We ran r²SCAN+U on Ho8Cr7O28(PO4) [I222] and found that its bulk elastic modulus is 147 GPa. We ran DFT-LDA on Zr₁₅GaSi₁₆ [C2] and found that its bulk elastic modulus is 149 GPa. When Fe₂Co₅Ga [Pbam] is calculated with r²SCAN, the bulk elastic modulus is 183 GPa. When Sc₁₆GaGe₇Se₃₂ [P4̄3m] is calculated with GGA-PBEsol, the bulk elastic modulus is 55 GPa. When AgCuSnTe3 [P21/m] is calculated with r²SCAN+rVV10, the bulk elastic modulus is 41 GPa. When Sr₃GdAl₈ [R3m] is calculated with r²SCAN+rVV10, the bulk elastic modulus is 60 GPa. We ran DFT-LDA on GaZr₆N₃ [P2₁/m] and found that its bulk elastic modulus is 165 GPa. We ran r²SCAN+rVV10 on CdBeTe₂ [Pna2₁] and found that its bulk elastic modulus is 51 GPa. We ran r²SCAN on Tm₂AlC [P6₃/mmc] and found that its bulk elastic modulus is 78 GPa. We ran r²SCAN on Ti₂AlB₆ [P6/mmm] and found that its bulk elastic modulus is 234 GPa. We ran r²SCAN+rVV10 on Tl₂CdGeS₄ [I4̄2m] and found that its bulk elastic modulus is 36 GPa. When BaIn₂Al₂ [I4/mmm] is calculated with r²SCAN+rVV10, the bulk elastic modulus is 50 GPa.